Calculated properties

| Crystal | Space group | System | Theory | Result |
|---|---|---|---|---|
| CHNH–TiSi$_{2}$(131) adsorption system (Strukturbericht C54 substrate, Si/Ti termination, Miller indices in the a < b < c setting) | - | - | rev-vdW-DF2 | net charge of the adsorbed species by Bader analysis -1.51 e; ΔΦ (after minus before adsorption) at one adsorbate per 1.11 nm² -0.40 eV; highest harmonic wavenumber of the adsorbate 3379 cm-1 |
| niobium rhodium silicide NbRhSi | Pnma | r²SCAN meta-GGA geometry, axes labelled c, a, b from longest to shortest | HSE06 | average Fermi velocity 3.78 ×10⁵ m/s |